DFT results

When MgCdBaTe3 (#63) is calculated with DD-PBE0, the calculated band gap is 1.63 eV.
When Pt2Sc2LaMg (#12) is calculated with PBEsol+U+SOC, the calculated band gap is 0.00 eV.
We ran PBE0@PBE on TlLuS2 (#166) and found that its calculated band gap is 2.33 eV.
We ran mBEEF on Mo2Ta (#65) and found that its calculated band gap is 0.00 eV.
When antimony(V) selenide (#43) is calculated with r²SCAN50, the calculated band gap is 4.00 eV.
We ran optB88-vdW on Sc4Se3STe2 (#5) (-1% biaxial strain in the (010) plane) and found that its calculated band gap is 0.63 eV.
When Mo2CuRh (Pmm2) is calculated with r²SCAN, the calculated band gap is 0.00 eV.
When ZnHgTe2 (#115) is calculated with evGW@r²SCAN, the calculated band gap is 0.95 eV.
When NaKC2N2 (#15) is calculated with DD-r²SCANH, the calculated band gap is 9.38 eV.
When Cd5STe4 (#160) is calculated with HSE06, the calculated band gap is 1.14 eV.
We ran HSE06 on Zr2Ta (#139) and found that its calculated band gap is 0.00 eV.
When CdAlSbSe (R3m) is calculated with HSE06, the calculated band gap is 1.23 eV.
When TiMn2 (I4/mmm) is calculated with MS-B86bl, the calculated band gap is 0.00 eV.
We ran LDA (VWN) on Ag2SrTe2 (#164) and found that its calculated band gap is 0.63 eV.
When Zr3Y (#187) is calculated with HSE06, the calculated band gap is 0.00 eV.
When SnTlF3 (#148) is calculated with HSE06, the calculated band gap is 3.94 eV.
We ran DD-PBE0+SOC on sodium indate (#194) (on the lattice of NaYO2) and found that its calculated band gap is 3.64 eV. When unstrained NaInO2 (layered structure) is measured, the band gap is 3.9 eV.
We ran HSEsol on Ga5N2P2As (#160) and found that its calculated band gap is 0.00 eV.
When orthorhombic tin(II) sulfide (#62) (+2% biaxial strain in the (100) plane) is calculated with LDA (remark: doubtful: the result may owe much to the strain of another method's geometry), the calculated band gap is 1.06 eV. Measurements on unstrained SnS (Pnma) find a band gap of 1.1 eV.
We ran WC on HgCdSTe (#25) (+0.8% biaxial strain in the (001) plane) and found that its calculated band gap is 0.00 eV.
We ran SCAN on HfCoNiSi3 (R3m) (+1% biaxial strain in the (0001) plane) and found that its calculated band gap is 0.00 eV.
We ran optB88-vdW on NiPdP (#189) and found that its calculated band gap is 0.00 eV.
When aurous sulfide (#224) (+1.6% uniaxial strain along [111], other dimensions held) is calculated with HSE06, the calculated band gap is 3.05 eV.
When NiTi2La (#123) (on the lattice of LaSc2Ni) is calculated with r²SCAN, the calculated band gap is 0.00 eV.